Relaxed structures from a DFT study of these cases:
- MoCl5 adsorbed on a full inhibitor layer of butylsilane (bound by SiH3(nBu) → SiC4H11* + ½ H2; 5.6 per nm²) on bare TiN(100)
- the reaction MoCl5 → MoCl4* + Cl* at a full inhibitor layer of butylsilane (bound by SiH3(nBu) → SiC4H11* + ½ H2; 5.6 per nm²) on bare TiN(100)
- the reaction [C4H10Si]H* + MoCl5 → [C4H10Si]MoCl4* + HCl at a full inhibitor layer of butylsilane (bound by SiH3(nBu) → SiC4H11* + ½ H2; 5.6 per nm²) on bare TiN(100)
- MoCl5 adsorbed on a full inhibitor layer of butylsilane (bound by SiH3(nBu) → SiC4H11* + ½ H2; 5.6 per nm²), less one molecule per cell, on bare TiN(100)
- the reaction [C4H10Si]H* + MoCl5 → [C4H10Si]MoCl4* + HCl at a full inhibitor layer of butylsilane (bound by SiH3(nBu) → SiC4H11* + ½ H2; 5.6 per nm²), less one molecule per cell, on bare TiN(100)

They can include metastable forms and reference structures, such as a clean host or a free molecule. Learned potentials proposed many of the starting structures, and made any amorphous part.

A slab (C40Cl5H110MoN80Si10Ti80, net moment 1.4 μB), relaxed in r2SCAN+rVV10 with the first 80 atoms held:
326
Lattice="13.3585 0 0 0 13.3585 0 0 0 32.5" pbc="T T F"
N 0 0 6
N 6.679 0 6
Ti 4.676 0.668 6
Ti 11.355 0.668 6
N 2.672 1.336 6
N 9.351 1.336 6
Ti 0.668 2.004 6
Ti 7.347 2.004 6
N 5.343 2.672 6
N 12.023 2.672 6
Ti 3.34 3.34 6
Ti 10.019 3.34 6
N 1.336 4.008 6
N 8.015 4.008 6
Ti 6.011 4.676 6
Ti 12.691 4.676 6
N 4.008 5.343 6
N 10.687 5.343 6
Ti 2.004 6.011 6
Ti 8.683 6.011 6
N 0 6.679 6
N 6.679 6.679 6
Ti 4.676 7.347 6
Ti 11.355 7.347 6
N 2.672 8.015 6
N 9.351 8.015 6
Ti 0.668 8.683 6
Ti 7.347 8.683 6
N 5.343 9.351 6
N 12.023 9.351 6
Ti 3.34 10.019 6
Ti 10.019 10.019 6
N 1.336 10.687 6
N 8.015 10.687 6
Ti 6.011 11.355 6
Ti 12.691 11.355 6
N 4.008 12.023 6
N 10.687 12.023 6
Ti 2.004 12.691 6
Ti 8.683 12.691 6
Ti 0 0 8.112
Ti 6.679 0 8.112
N 4.676 0.668 8.112
N 11.355 0.668 8.112
Ti 2.672 1.336 8.112
Ti 9.351 1.336 8.112
N 0.668 2.004 8.112
N 7.347 2.004 8.112
Ti 5.343 2.672 8.112
Ti 12.023 2.672 8.112
N 3.34 3.34 8.112
N 10.019 3.34 8.112
Ti 1.336 4.008 8.112
Ti 8.015 4.008 8.112
N 6.011 4.676 8.112
N 12.691 4.676 8.112
Ti 4.008 5.343 8.112
Ti 10.687 5.343 8.112
N 2.004 6.011 8.112
N 8.683 6.011 8.112
Ti 0 6.679 8.112
Ti 6.679 6.679 8.112
N 4.676 7.347 8.112
N 11.355 7.347 8.112
Ti 2.672 8.015 8.112
Ti 9.351 8.015 8.112
N 0.668 8.683 8.112
N 7.347 8.683 8.112
Ti 5.343 9.351 8.112
Ti 12.023 9.351 8.112
N 3.34 10.019 8.112
N 10.019 10.019 8.112
Ti 1.336 10.687 8.112
Ti 8.015 10.687 8.112
N 6.011 11.355 8.112
N 12.691 11.355 8.112
Ti 4.008 12.023 8.112
Ti 10.687 12.023 8.112
N 2.004 12.691 8.112
N 8.683 12.691 8.112
N 6.675 0.011 10.245
Ti 4.67 0.677 10.24
Ti 11.355 0.679 10.243
N 2.668 1.347 10.245
Ti 0.662 2.013 10.24
Ti 7.348 2.015 10.243
N 12.019 2.683 10.245
Ti 10.013 3.348 10.24
Ti 3.34 3.351 10.243
N 8.012 4.019 10.245
Ti 6.006 4.685 10.24
Ti 12.69 4.686 10.242
N 4.004 5.355 10.245
Ti 1.998 6.021 10.239
Ti 8.684 6.022 10.243
N 13.355 6.69 10.245
Ti 4.676 7.358 10.242
Ti 11.349 7.355 10.24
N 9.347 8.026 10.245
Ti 0.668 8.694 10.241
Ti 7.342 8.692 10.239
N 5.34 9.362 10.244
Ti 3.334 10.028 10.238
Ti 10.019 10.029 10.243
N 1.332 10.698 10.242
Ti 6.012 11.366 10.242
Ti 12.684 11.363 10.239
N 10.683 12.034 10.244
Ti 2.004 12.702 10.243
Ti 8.677 12.7 10.24
N 0 0.001 10.257
N 9.351 1.337 10.257
N 5.344 2.674 10.256
N 1.336 4.01 10.255
N 10.687 5.345 10.257
N 6.68 6.681 10.256
N 2.672 8.017 10.255
N 12.023 9.352 10.256
N 8.015 10.688 10.256
N 4.008 12.025 10.256
Ti 6.667 0.022 12.325
N 4.643 0.658 12.312
N 11.383 0.691 12.326
Ti 2.658 1.359 12.326
N 0.636 1.993 12.314
N 7.376 2.028 12.326
Ti 12.011 2.692 12.326
N 9.988 3.329 12.313
N 3.369 3.365 12.324
Ti 8.003 4.03 12.326
N 5.98 4.666 12.313
N 12.719 4.699 12.326
Ti 3.995 5.367 12.325
N 1.973 6.003 12.312
N 8.712 6.035 12.326
Ti 13.346 6.701 12.325
N 11.323 7.336 12.312
N 4.704 7.372 12.324
Ti 9.338 8.036 12.325
N 0.695 8.706 12.324
N 7.315 8.673 12.312
Ti 5.331 9.373 12.324
N 3.308 10.009 12.311
N 10.047 10.042 12.326
Ti 1.323 10.707 12.321
N 12.657 11.342 12.309
N 6.04 11.379 12.325
Ti 10.673 12.043 12.324
N 2.032 12.714 12.327
N 8.651 12.68 12.312
Ti 13.356 0.015 12.4
Ti 9.348 1.352 12.402
Ti 5.34 2.689 12.4
Ti 1.332 4.027 12.396
Ti 10.685 5.358 12.404
Ti 6.676 6.696 12.401
Ti 2.668 8.034 12.397
Ti 12.019 9.366 12.402
Ti 8.011 10.703 12.401
Ti 4.004 12.04 12.4
H 1.144 10.873 14.245
H 6.494 0.219 14.257
H 2.495 1.568 14.259
H 11.84 2.884 14.257
H 7.829 4.227 14.259
H 3.825 5.578 14.257
H 13.171 6.89 14.258
H 9.164 8.232 14.257
H 5.162 9.569 14.255
H 10.502 12.234 14.253
Si 1.763 2.873 14.745
Si 0.404 12.17 14.737
Si 9.758 0.169 14.753
Si 5.752 1.515 14.752
Si 11.092 4.175 14.758
Si 7.086 5.522 14.755
Si 3.077 6.871 14.75
Si 12.424 8.182 14.756
Si 8.416 9.525 14.752
Si 4.415 10.862 14.751
H 4.557 0.805 15.31
H 0.573 2.174 15.323
H 9.899 3.455 15.309
H 5.892 4.812 15.314
H 1.877 6.162 15.295
H 11.229 7.464 15.307
H 7.223 8.809 15.306
H 3.222 10.147 15.304
H 12.568 11.462 15.299
H 8.563 12.812 15.304
H 3.741 3.941 15.812
H 2.392 13.195 15.797
H 11.704 1.235 15.874
H 7.711 2.573 15.861
H 13.054 5.211 15.886
H 9.047 6.574 15.866
H 5.035 7.917 15.866
H 1.019 9.234 15.881
H 10.371 10.585 15.861
H 6.378 11.914 15.852
C 10.889 0.585 16.212
C 6.886 1.937 16.207
C 2.912 3.325 16.179
C 12.222 4.58 16.223
C 8.22 5.942 16.212
C 4.202 7.294 16.214
C 0.189 8.601 16.22
C 9.547 9.95 16.209
C 5.549 11.288 16.206
C 1.553 12.595 16.173
H 7.344 0.99 16.518
H 3.361 2.381 16.51
H 12.671 3.626 16.527
H 8.675 4.994 16.526
H 4.649 6.345 16.536
H 0.642 7.653 16.537
H 10.006 9.004 16.523
H 6.002 10.342 16.525
H 1.988 11.65 16.521
H 11.36 12.999 16.512
H 0.383 0.857 17.009
H 5.735 3.525 17.131
H 1.821 4.967 17.082
H 7.061 7.53 17.13
H 3.048 8.895 17.116
H 12.383 10.189 17.13
H 8.383 11.534 17.127
H 4.396 12.886 17.108
H 9.724 2.151 17.154
H 11.083 6.169 17.162
C 10.191 1.199 17.428
C 6.197 2.575 17.416
C 2.235 3.998 17.376
C 11.537 5.211 17.437
C 7.533 6.585 17.419
C 3.515 7.951 17.414
C 12.849 9.242 17.422
C 8.86 10.592 17.417
C 4.867 11.945 17.408
C 0.886 13.305 17.35
H 1.382 3.393 17.7
H 9.373 0.543 17.752
H 5.378 1.928 17.754
H 10.713 4.567 17.769
H 6.721 5.934 17.768
H 2.699 7.308 17.766
H 12.03 8.592 17.757
H 8.051 9.939 17.769
H 4.055 11.301 17.767
H 0.102 12.665 17.773
H 2.707 0.879 17.996
H 7.985 3.442 18.226
H 4.04 4.795 18.22
H 9.317 7.476 18.212
H 5.301 8.841 18.203
H 1.263 10.127 18.247
H 10.645 11.49 18.197
H 6.653 12.847 18.181
H 11.972 2.058 18.258
H 13.336 6.05 18.255
C 1.881 0.313 18.444
C 11.143 1.425 18.598
C 7.158 2.81 18.576
C 3.186 4.191 18.553
C 12.502 5.426 18.599
C 8.499 6.839 18.571
C 4.479 8.211 18.567
C 0.439 9.489 18.59
C 9.831 10.853 18.564
C 5.837 12.215 18.554
H 3.602 3.218 18.838
H 11.594 0.468 18.885
H 7.613 1.855 18.861
H 12.943 4.463 18.879
H 8.965 5.891 18.862
H 4.939 7.263 18.867
H 0.899 8.538 18.881
H 10.301 9.907 18.853
H 6.305 11.271 18.854
H 2.327 12.759 18.854
H 0.799 2.044 19.198
H 4.727 0.468 19.503
H 6.073 4.421 19.549
H 2.128 5.824 19.522
H 7.394 8.443 19.533
H 3.377 9.829 19.515
H 8.725 12.452 19.531
C 1.258 1.123 19.565
H 10.05 3.031 19.568
H 11.427 7.038 19.582
H 12.701 11.102 19.556
C 10.481 2.056 19.813
C 6.508 3.449 19.795
C 2.54 4.841 19.768
C 11.858 6.061 19.822
C 7.848 7.481 19.787
C 3.828 8.868 19.776
C 13.127 10.125 19.799
C 9.192 11.497 19.785
C 5.189 12.87 19.765
H 0.469 0.554 20.063
H 9.676 1.425 20.196
H 5.707 2.821 20.194
H 1.726 4.228 20.162
H 11.056 5.433 20.218
H 7.061 6.844 20.197
H 3.039 8.237 20.192
H 12.316 9.498 20.178
H 8.416 10.856 20.211
H 4.408 12.238 20.191
H 2.011 1.411 20.302
H 11.199 2.195 20.623
H 7.236 3.601 20.594
H 3.263 4.973 20.575
H 12.588 6.205 20.621
H 8.578 7.657 20.58
H 4.558 9.05 20.568
H 0.477 10.278 20.614
H 9.934 11.687 20.563
H 5.921 13.062 20.552
Cl 2.076 12.231 22.049
Cl 0.114 2.642 22.35
Cl 12.353 13.006 22.383
Mo 1.016 0.652 23.015
Cl 3.089 1.726 23.033
Cl 0.806 0.371 25.191

A slab (C40Cl5H110MoN80Si10Ti80, net moment 1.5 μB), relaxed in r2SCAN+rVV10 with the first 80 atoms held:
326
Lattice="13.3585 0 0 0 13.3585 0 0 0 32.5" pbc="T T F"
N 0 0 6
N 6.679 0 6
Ti 4.676 0.668 6
Ti 11.355 0.668 6
N 2.672 1.336 6
N 9.351 1.336 6
Ti 0.668 2.004 6
Ti 7.347 2.004 6
N 5.343 2.672 6
N 12.023 2.672 6
Ti 3.34 3.34 6
Ti 10.019 3.34 6
N 1.336 4.008 6
N 8.015 4.008 6
Ti 6.011 4.676 6
Ti 12.691 4.676 6
N 4.008 5.343 6
N 10.687 5.343 6
Ti 2.004 6.011 6
Ti 8.683 6.011 6
N 0 6.679 6
N 6.679 6.679 6
Ti 4.676 7.347 6
Ti 11.355 7.347 6
N 2.672 8.015 6
N 9.351 8.015 6
Ti 0.668 8.683 6
Ti 7.347 8.683 6
N 5.343 9.351 6
N 12.023 9.351 6
Ti 3.34 10.019 6
Ti 10.019 10.019 6
N 1.336 10.687 6
N 8.015 10.687 6
Ti 6.011 11.355 6
Ti 12.691 11.355 6
N 4.008 12.023 6
N 10.687 12.023 6
Ti 2.004 12.691 6
Ti 8.683 12.691 6
Ti 0 0 8.112
Ti 6.679 0 8.112
N 4.676 0.668 8.112
N 11.355 0.668 8.112
Ti 2.672 1.336 8.112
Ti 9.351 1.336 8.112
N 0.668 2.004 8.112
N 7.347 2.004 8.112
Ti 5.343 2.672 8.112
Ti 12.023 2.672 8.112
N 3.34 3.34 8.112
N 10.019 3.34 8.112
Ti 1.336 4.008 8.112
Ti 8.015 4.008 8.112
N 6.011 4.676 8.112
N 12.691 4.676 8.112
Ti 4.008 5.343 8.112
Ti 10.687 5.343 8.112
N 2.004 6.011 8.112
N 8.683 6.011 8.112
Ti 0 6.679 8.112
Ti 6.679 6.679 8.112
N 4.676 7.347 8.112
N 11.355 7.347 8.112
Ti 2.672 8.015 8.112
Ti 9.351 8.015 8.112
N 0.668 8.683 8.112
N 7.347 8.683 8.112
Ti 5.343 9.351 8.112
Ti 12.023 9.351 8.112
N 3.34 10.019 8.112
N 10.019 10.019 8.112
Ti 1.336 10.687 8.112
Ti 8.015 10.687 8.112
N 6.011 11.355 8.112
N 12.691 11.355 8.112
Ti 4.008 12.023 8.112
Ti 10.687 12.023 8.112
N 2.004 12.691 8.112
N 8.683 12.691 8.112
N 6.675 0.012 10.249
Ti 4.67 0.676 10.242
Ti 11.355 0.679 10.243
N 2.668 1.346 10.246
Ti 0.662 2.011 10.24
Ti 7.347 2.015 10.244
N 12.019 2.682 10.246
Ti 3.34 3.349 10.242
Ti 10.013 3.348 10.239
N 8.011 4.019 10.245
Ti 6.005 4.683 10.239
Ti 12.692 4.685 10.243
N 4.004 5.354 10.244
Ti 1.998 6.018 10.24
Ti 8.685 6.023 10.241
N 13.355 6.69 10.244
Ti 4.675 7.358 10.239
Ti 11.35 7.355 10.239
N 9.348 8.027 10.244
Ti 0.67 8.693 10.244
Ti 7.342 8.693 10.237
N 5.34 9.363 10.242
Ti 3.334 10.027 10.241
Ti 10.021 10.031 10.242
N 1.332 10.698 10.246
Ti 6.012 11.367 10.243
Ti 12.686 11.363 10.24
N 10.683 12.034 10.247
Ti 2.005 12.7 10.244
Ti 8.677 12.701 10.24
N 0.001 0.001 10.257
N 9.351 1.338 10.257
N 5.343 2.672 10.257
N 1.336 4.007 10.258
N 10.688 5.344 10.256
N 6.68 6.681 10.252
N 2.672 8.015 10.258
N 12.024 9.352 10.257
N 8.016 10.689 10.255
N 4.008 12.023 10.259
Ti 6.665 0.025 12.332
N 4.644 0.656 12.317
N 11.382 0.692 12.327
Ti 2.66 1.353 12.327
N 0.636 1.992 12.313
N 7.374 2.03 12.327
Ti 12.009 2.693 12.326
N 9.986 3.33 12.312
N 3.367 3.362 12.325
Ti 8.001 4.032 12.324
N 5.98 4.667 12.311
N 12.72 4.698 12.325
Ti 3.996 5.363 12.323
N 1.972 5.998 12.31
N 8.714 6.037 12.319
Ti 13.347 6.698 12.323
N 11.323 7.336 12.311
N 4.704 7.371 12.323
Ti 9.34 8.038 12.322
N 0.698 8.705 12.325
N 7.317 8.675 12.308
Ti 5.332 9.37 12.321
N 3.308 10.006 12.311
N 10.049 10.044 12.324
Ti 1.323 10.708 12.326
N 12.659 11.344 12.312
N 6.041 11.379 12.326
Ti 10.674 12.045 12.327
N 2.032 12.712 12.326
N 8.651 12.682 12.311
Ti 13.354 0.017 12.402
Ti 9.347 1.355 12.4
Ti 5.337 2.689 12.404
Ti 1.334 4.019 12.406
Ti 10.684 5.36 12.4
Ti 6.675 6.704 12.389
Ti 2.67 8.027 12.405
Ti 12.02 9.366 12.402
Ti 8.01 10.706 12.397
Ti 4.008 12.035 12.404
H 3.823 5.533 14.249
H 13.177 6.882 14.249
H 9.17 8.241 14.247
H 5.17 9.536 14.245
H 6.504 0.253 14.28
H 2.488 1.539 14.259
H 11.833 2.887 14.259
H 7.841 4.258 14.254
H 1.144 10.906 14.257
H 10.483 12.244 14.261
Si 7.104 5.561 14.733
Si 12.442 8.181 14.748
Si 8.432 9.537 14.745
Si 4.411 10.819 14.747
Si 9.735 0.179 14.755
Si 5.753 1.546 14.774
Si 1.737 2.828 14.763
Si 11.094 4.184 14.755
Si 3.071 6.82 14.754
Si 0.393 12.197 14.757
H 0.542 2.105 15.307
H 9.897 3.478 15.313
H 5.899 4.869 15.281
H 1.878 6.091 15.292
H 11.252 7.469 15.314
H 7.239 8.827 15.303
H 3.209 10.086 15.262
H 12.553 11.478 15.298
H 8.531 12.833 15.3
H 4.589 0.816 15.376
H 7.747 2.629 15.777
H 9.064 6.635 15.817
H 1.051 9.238 15.841
H 10.428 10.548 15.819
H 11.686 1.229 15.882
H 3.682 3.882 15.903
H 13.048 5.247 15.867
H 5.001 7.889 15.905
H 2.321 13.269 15.917
H 6.22 11.984 16.03
C 10.853 0.601 16.221
C 6.905 2.056 16.185
C 2.861 3.233 16.232
C 12.227 4.606 16.212
C 8.239 6.009 16.179
C 4.193 7.219 16.225
C 0.234 8.596 16.192
C 9.59 9.943 16.186
C 1.505 12.607 16.233
C 5.48 11.21 16.26
H 3.326 2.284 16.526
H 12.69 3.66 16.52
H 8.697 5.068 16.506
H 4.676 6.274 16.503
H 0.701 7.648 16.489
H 10.025 8.984 16.493
H 6.042 10.297 16.492
H 1.975 11.659 16.519
H 11.3 13.011 16.542
H 7.333 1.124 16.57
H 5.85 3.77 17.001
H 9.697 2.2 17.121
H 11.049 6.175 17.135
H 7.091 7.617 17.075
H 12.432 10.163 17.133
H 8.547 11.589 17.129
H 0.317 0.789 17.185
H 1.68 4.782 17.188
H 2.99 8.736 17.196
C 6.263 2.818 17.349
H 4.115 12.542 17.281
C 10.153 1.25 17.417
C 11.535 5.238 17.422
C 7.555 6.673 17.377
C 12.913 9.22 17.412
C 8.955 10.612 17.407
C 0.78 13.191 17.448
C 2.166 3.838 17.454
C 3.484 7.794 17.452
C 4.626 11.592 17.471
H 3.838 10.842 17.602
H 5.41 2.251 17.736
H 6.738 6.034 17.73
H 13.314 12.525 17.732
H 9.327 0.61 17.753
H 1.365 3.166 17.789
H 10.735 4.574 17.774
H 2.687 7.11 17.77
H 12.109 8.56 17.76
H 8.105 10.016 17.76
H 7.104 12.834 18.02
H 8.09 3.665 18.088
H 11.934 2.119 18.236
H 13.306 6.161 18.208
H 9.346 7.557 18.163
H 1.334 10.125 18.198
H 10.812 11.359 18.177
H 3.933 4.745 18.267
H 5.255 8.676 18.275
H 2.518 0.695 18.389
C 7.249 3.079 18.482
C 8.52 6.935 18.529
C 9.957 10.779 18.545
H 5.774 0.47 18.628
C 11.106 1.487 18.583
C 3.134 4.076 18.609
C 12.503 5.506 18.57
C 4.442 8.024 18.617
C 0.53 9.471 18.557
C 1.684 0.035 18.663
H 7.676 2.126 18.81
H 8.973 5.986 18.837
H 1.012 8.526 18.828
H 10.358 9.793 18.805
C 5.406 11.714 18.775
C 6.339 12.91 18.796
H 11.559 0.533 18.868
H 3.623 3.13 18.866
H 12.989 4.566 18.854
H 4.915 7.071 18.88
H 2.138 12.437 18.948
H 5.966 10.79 18.962
H 6.175 4.738 19.392
H 11.372 7.084 19.544
H 7.417 8.561 19.462
H 0.524 1.601 19.621
H 10.02 3.099 19.556
H 1.993 5.613 19.638
H 3.326 9.595 19.629
H 12.769 11.04 19.559
H 4.685 11.797 19.595
H 9.088 12.472 19.591
C 6.639 3.791 19.681
C 7.872 7.605 19.733
C 10.452 2.125 19.8
C 11.846 6.13 19.791
C 3.786 8.629 19.85
C 13.248 10.086 19.793
C 9.391 11.443 19.79
H 6.852 13.012 19.753
C 0.938 0.616 19.855
C 2.475 4.655 19.852
H 0.106 13.328 20.149
H 9.648 1.5 20.197
H 5.874 3.174 20.154
H 1.71 3.979 20.243
H 11.073 5.475 20.202
H 7.087 6.977 20.161
H 3.005 7.974 20.244
H 12.482 9.428 20.211
H 8.513 10.91 20.163
H 7.397 4.005 20.438
H 8.605 7.799 20.519
H 11.178 2.273 20.602
H 3.207 4.818 20.645
H 12.576 6.316 20.581
H 4.513 8.794 20.646
H 0.634 10.272 20.57
H 10.129 11.466 20.594
H 1.594 0.716 20.718
Cl 4.278 1.141 21.072
Cl 6.239 11.081 22.104
Cl 3.096 11.747 22.203
Cl 7.099 0.787 22.539
Mo 5.073 12.969 22.554
Cl 4.647 0.011 24.693

A slab (C40H110N80Si10Ti80), relaxed in r2SCAN+rVV10 with the first 80 atoms held:
320
Lattice="13.3585 0 0 0 13.3585 0 0 0 27.5" pbc="T T F"
N 0 0 6
N 6.679 0 6
Ti 4.676 0.668 6
Ti 11.355 0.668 6
N 2.672 1.336 6
N 9.351 1.336 6
Ti 0.668 2.004 6
Ti 7.347 2.004 6
N 5.343 2.672 6
N 12.023 2.672 6
Ti 3.34 3.34 6
Ti 10.019 3.34 6
N 1.336 4.008 6
N 8.015 4.008 6
Ti 6.011 4.676 6
Ti 12.691 4.676 6
N 4.008 5.343 6
N 10.687 5.343 6
Ti 2.004 6.011 6
Ti 8.683 6.011 6
N 0 6.679 6
N 6.679 6.679 6
Ti 4.676 7.347 6
Ti 11.355 7.347 6
N 2.672 8.015 6
N 9.351 8.015 6
Ti 0.668 8.683 6
Ti 7.347 8.683 6
N 5.343 9.351 6
N 12.023 9.351 6
Ti 3.34 10.019 6
Ti 10.019 10.019 6
N 1.336 10.687 6
N 8.015 10.687 6
Ti 6.011 11.355 6
Ti 12.691 11.355 6
N 4.008 12.023 6
N 10.687 12.023 6
Ti 2.004 12.691 6
Ti 8.683 12.691 6
Ti 0 0 8.112
Ti 6.679 0 8.112
N 4.676 0.668 8.112
N 11.355 0.668 8.112
Ti 2.672 1.336 8.112
Ti 9.351 1.336 8.112
N 0.668 2.004 8.112
N 7.347 2.004 8.112
Ti 5.343 2.672 8.112
Ti 12.023 2.672 8.112
N 3.34 3.34 8.112
N 10.019 3.34 8.112
Ti 1.336 4.008 8.112
Ti 8.015 4.008 8.112
N 6.011 4.676 8.112
N 12.691 4.676 8.112
Ti 4.008 5.343 8.112
Ti 10.687 5.343 8.112
N 2.004 6.011 8.112
N 8.683 6.011 8.112
Ti 0 6.679 8.112
Ti 6.679 6.679 8.112
N 4.676 7.347 8.112
N 11.355 7.347 8.112
Ti 2.672 8.015 8.112
Ti 9.351 8.015 8.112
N 0.668 8.683 8.112
N 7.347 8.683 8.112
Ti 5.343 9.351 8.112
Ti 12.023 9.351 8.112
N 3.34 10.019 8.112
N 10.019 10.019 8.112
Ti 1.336 10.687 8.112
Ti 8.015 10.687 8.112
N 6.011 11.355 8.112
N 12.691 11.355 8.112
Ti 4.008 12.023 8.112
Ti 10.687 12.023 8.112
N 2.004 12.691 8.112
N 8.683 12.691 8.112
N 6.676 0.011 10.25
Ti 4.67 0.674 10.242
Ti 11.354 0.679 10.243
N 2.668 1.345 10.243
Ti 0.662 2.011 10.239
Ti 7.348 2.015 10.244
N 12.019 2.683 10.245
Ti 3.341 3.349 10.242
Ti 10.012 3.348 10.241
N 8.011 4.019 10.248
Ti 6.006 4.683 10.239
Ti 12.692 4.685 10.243
N 4.004 5.354 10.244
Ti 1.997 6.018 10.24
Ti 8.684 6.022 10.243
N 13.355 6.69 10.245
Ti 4.676 7.358 10.241
Ti 11.349 7.355 10.24
N 9.348 8.027 10.245
Ti 0.669 8.694 10.243
Ti 7.342 8.692 10.238
N 5.34 9.362 10.244
Ti 3.334 10.027 10.239
Ti 10.02 10.031 10.243
N 1.331 10.697 10.245
Ti 6.012 11.365 10.243
Ti 12.684 11.364 10.24
N 10.682 12.035 10.248
Ti 2.005 12.699 10.244
Ti 8.677 12.699 10.241
N 0 0.001 10.254
N 9.351 1.338 10.254
N 5.344 2.671 10.255
N 1.337 4.008 10.255
N 10.688 5.345 10.255
N 6.68 6.681 10.252
N 2.672 8.016 10.255
N 12.023 9.353 10.254
N 8.015 10.689 10.254
N 4.008 12.023 10.257
Ti 6.671 0.02 12.327
N 4.644 0.649 12.312
N 11.381 0.691 12.327
Ti 2.656 1.351 12.319
N 0.637 1.994 12.315
N 7.374 2.027 12.327
Ti 12.012 2.694 12.323
N 9.988 3.333 12.317
N 3.369 3.36 12.322
Ti 7.998 4.031 12.327
N 5.98 4.667 12.314
N 12.721 4.698 12.324
Ti 3.999 5.363 12.32
N 1.973 5.999 12.31
N 8.713 6.035 12.324
Ti 13.345 6.701 12.322
N 11.324 7.338 12.313
N 4.703 7.37 12.325
Ti 9.341 8.039 12.322
N 0.695 8.706 12.326
N 7.318 8.675 12.312
Ti 5.329 9.371 12.322
N 3.308 10.007 12.312
N 10.046 10.043 12.326
Ti 1.323 10.709 12.323
N 12.658 11.346 12.314
N 6.038 11.377 12.328
Ti 10.67 12.046 12.326
N 2.03 12.711 12.325
N 8.652 12.683 12.316
Ti 13.352 0.016 12.396
Ti 9.348 1.356 12.396
Ti 5.338 2.68 12.395
Ti 1.337 4.019 12.4
Ti 10.684 5.358 12.398
Ti 6.678 6.703 12.389
Ti 2.668 8.028 12.397
Ti 12.019 9.368 12.396
Ti 8.009 10.701 12.396
Ti 4.008 12.032 12.406
H 6.539 0.237 14.312
H 2.489 1.532 14.25
H 11.85 2.9 14.264
H 7.792 4.246 14.277
H 3.812 5.553 14.253
H 13.168 6.911 14.264
H 9.172 8.251 14.264
H 5.149 9.548 14.258
H 1.139 10.915 14.263
H 10.469 12.263 14.279
Si 5.71 1.497 14.738
Si 1.791 2.848 14.747
Si 7.101 5.58 14.743
Si 3.058 6.841 14.744
Si 12.423 8.206 14.748
Si 8.417 9.54 14.749
Si 0.396 12.212 14.748
Si 9.75 0.217 14.758
Si 11.121 4.205 14.753
Si 4.388 10.828 14.766
H 4.55 0.737 15.304
H 9.933 3.507 15.343
H 5.872 4.951 15.318
H 1.87 6.116 15.304
H 11.238 7.495 15.328
H 7.236 8.816 15.32
H 3.19 10.09 15.289
H 12.566 11.503 15.325
H 0.613 2.158 15.368
H 8.552 12.911 15.37
H 3.807 3.876 15.8
H 13.109 5.244 15.836
H 11.73 1.262 15.852
H 7.749 2.28 15.916
H 9.083 6.58 15.87
H 4.98 7.913 15.912
H 1.023 9.266 15.858
H 10.37 10.609 15.855
H 2.36 13.259 15.867
H 6.269 11.875 16.046
C 10.896 0.645 16.207
C 6.687 2.224 16.184
C 2.994 3.236 16.165
H 6.354 3.266 16.238
C 12.284 4.618 16.197
C 8.24 5.968 16.211
C 4.175 7.237 16.223
C 0.2 8.632 16.207
C 9.546 9.977 16.209
C 1.531 12.628 16.21
C 5.473 11.163 16.292
H 3.459 2.28 16.44
H 12.739 3.668 16.504
H 8.668 5.008 16.527
H 4.663 6.293 16.494
H 0.659 7.686 16.521
H 10.005 9.036 16.533
H 5.972 10.211 16.512
H 1.982 11.678 16.522
H 11.339 13.055 16.536
H 0.378 0.86 17.124
H 9.778 2.273 17.096
H 11.162 6.219 17.133
H 7.089 7.568 17.119
H 12.401 10.22 17.12
H 8.391 11.579 17.103
H 1.895 4.808 17.174
H 2.999 8.759 17.217
C 10.215 1.315 17.401
C 2.365 3.848 17.415
C 11.625 5.268 17.415
C 7.563 6.626 17.415
C 12.871 9.276 17.413
C 8.857 10.635 17.405
H 4.312 12.631 17.375
C 0.843 13.271 17.415
C 3.462 7.796 17.453
C 4.716 11.626 17.538
H 7.045 0.644 17.62
C 6.502 1.594 17.563
H 9.38 0.693 17.747
H 5.445 1.347 17.73
H 2.64 7.127 17.74
H 3.847 10.977 17.709
H 1.558 3.198 17.777
H 10.809 4.629 17.775
H 6.752 5.98 17.776
H 12.058 8.628 17.761
H 8.041 9.994 17.76
H 0.025 12.625 17.758
H 2.629 0.79 18.22
H 12.013 2.17 18.2
H 4.185 4.704 18.164
H 0.071 6.143 18.183
H 9.345 7.537 18.19
H 1.295 10.17 18.205
H 10.649 11.52 18.189
H 5.238 8.61 18.327
H 8.028 2.771 18.51
C 3.382 4.053 18.533
C 1.804 0.158 18.573
C 11.18 1.553 18.558
H 6.431 3.482 18.574
C 12.611 5.511 18.553
C 8.537 6.893 18.558
C 4.407 7.966 18.636
C 0.478 9.532 18.565
C 9.821 10.901 18.557
H 6.487 12.21 18.602
C 6.973 2.533 18.672
H 3.856 3.091 18.767
H 13.074 4.559 18.837
H 9.014 5.95 18.848
C 5.583 11.627 18.794
H 11.623 0.595 18.852
H 4.856 6.996 18.879
H 0.943 8.585 18.858
H 10.273 9.953 18.87
H 2.259 12.564 18.862
H 5.925 10.605 18.994
H 0.705 1.765 19.536
H 10.122 3.189 19.519
H 11.52 7.119 19.521
H 7.424 8.492 19.517
H 12.729 11.137 19.523
H 8.747 12.549 19.47
H 2.288 5.606 19.58
H 3.275 9.51 19.652
C 1.151 0.8 19.789
C 10.54 2.211 19.772
C 2.77 4.648 19.794
C 11.977 6.159 19.776
C 7.885 7.535 19.774
C 13.185 10.178 19.78
C 9.17 11.58 19.752
H 4.53 13.203 19.845
C 3.74 8.547 19.874
C 4.871 12.18 20.02
C 6.772 1.973 20.071
H 0.355 0.166 20.189
H 7.255 0.998 20.182
H 9.728 1.599 20.171
H 2.009 3.984 20.21
H 11.193 5.524 20.196
H 7.099 6.894 20.184
H 2.956 7.884 20.249
H 12.398 9.54 20.191
H 8.356 10.973 20.158
H 5.71 1.836 20.29
H 3.995 11.581 20.277
H 1.878 0.966 20.587
H 11.27 2.361 20.571
H 3.524 4.819 20.566
H 12.716 6.339 20.56
H 8.614 7.718 20.566
H 0.557 10.357 20.573
H 9.891 11.754 20.554
H 4.461 8.701 20.68
H 7.185 2.638 20.832
H 5.531 12.193 20.89
